DFT results

DFT-r2SCAN run on CSi2ThV2 (space group P4/mmm, tetragonal) finished: Im ε_inter at ħω = 3 eV = 17, Im ε_inter at ħω = 5 eV = 10